Calculated properties

When CdGeN<sub>2</sub> (I-42d) is calculated with HSE12s, the calculated widest gap in the density of states around E<sub>F</sub> is 2.301 eV and the calculated electronic gap between occupied and empty levels is 2.301 eV.